{"compound": "Ba5La3As6", "space_group": "P1", "system": "no spin", "method": "DFT-r2SCAN", "ΔHf [eV atom⁻¹]": -1.48}
{"compound": "manganese tetrafluoride", "space_group": "#139", "method": "DFT-PBE", "ΔHf [eV atom⁻¹]": -2.16, "experimental value": "MnF4 (phase not stated): formation enthalpy = -1108 kJ/mol (298 K)"}